Calculated properties

rev-vdW-DF2//r²SCAN+rVV10 gives (2,4-dimethylpentadienyl)(ethylcyclopentadienyl)ruthenium adsorbed on a full inhibitor layer of butylphosphonic acid (bound by BuPO3H2 + OH* → PC4H10O3* + H2O; 0.7 per nm²) on methylated amorphous SiO2 with 2.8 Si-CH3/nm² and 1.4 OH/nm² (model of SiOCH) (surface cell area 1.45 nm²) (remark: not checked against measurements; one patch of a glass that a learned potential made; the slab may have a lower form) a molecular adsorption energy (negative if bound) of -0.77 eV.